First-principles data

Calculations on Cu₃Pt₂Ag₃ (C2/m) with EAM (force field) yield a shear sound speed (polycrystalline) of 1.925 km s⁻¹ and a Debye temperature from elastic constants of 265.1 K.

Calculations on In₈AuAg₃ (P422) with PET-OMat-S (machine-learned potential) yield a shear sound speed (polycrystalline) of 1.048 km s⁻¹ and a Debye temperature from elastic constants of 123.7 K.

Calculations on Sr8Si3GeO16 (P1) with SevenNet-0+D3(BJ) (machine-learned potential) yield a shear sound speed (polycrystalline) of 3.099 km s⁻¹ and a Debye temperature from elastic constants of 423.2 K.

Calculations on Mn₁₂Ge₂SnSi (Fm3̄) with SevenNet-0 (machine-learned potential) yield a shear sound speed (polycrystalline) of 2.386 km s⁻¹ and a Debye temperature from elastic constants of 350.5 K.

Calculations on SrSO₂ (Aea2) with LDA yield a shear sound speed (polycrystalline) of 1.783 km s⁻¹ and a Debye temperature from elastic constants of 242.1 K.

With r2SCAN, we obtain for ZrTiTaGe2 (Cmmm) a shear sound speed (polycrystalline) of 3.291 km s⁻¹ and a Debye temperature from elastic constants of 420.7 K.

With PET-OMat-S (machine-learned potential), we obtain for Sn₂Ag₅CuSb₂ (Pm) a shear sound speed (polycrystalline) of 1.231 km s⁻¹ and a Debye temperature from elastic constants of 149.6 K.

With r2SCAN, we obtain for Ru₅IrTa₂Si₄ (I4/mmm) a shear sound speed (polycrystalline) of 2.994 km s⁻¹ and a Debye temperature from elastic constants of 419.4 K.

Calculations on NbTaCd₂O₇ (Cm) with SevenNet-0 (machine-learned potential) yield a shear sound speed (polycrystalline) of 1.989 km s⁻¹ and a Debye temperature from elastic constants of 264.0 K.

With PBEsol, we obtain for In₂Pd₄Ti₃ (P3̄m1) a shear sound speed (polycrystalline) of 1.682 km s⁻¹ and a Debye temperature from elastic constants of 225.0 K.

Calculations on SnAg₆Sb (P6̄m2) with PBEsol yield a shear sound speed (polycrystalline) of 1.578 km s⁻¹ and a Debye temperature from elastic constants of 201.0 K.

With PET-MAD-S 1.6 (machine-learned potential), we obtain for AgCuSb₂S₄ (Pmn2₁) a shear sound speed (polycrystalline) of 1.910 km s⁻¹ and a Debye temperature from elastic constants of 224.9 K.